DFT results

Calculations on Cd4SeTe3 (P-4m2) with HISS yield a theoretical band gap E_g of 1.74 eV.

With DFT-LDA, we obtain for LiK2As (R3m) (at the lattice parameters of K2LiP) a theoretical band gap E_g of 0.57 eV.

With DFT (r2SCAN), we obtain for CuAu-I-type PdMn (-2.25% uniaxial deformation along [110], cell otherwise fixed) a theoretical band gap E_g of 0.00 eV.

Calculations on AlBN2 (R3m) (at 10 GPa) with vdW-DF-C09 yield a theoretical band gap E_g of 2.89 eV.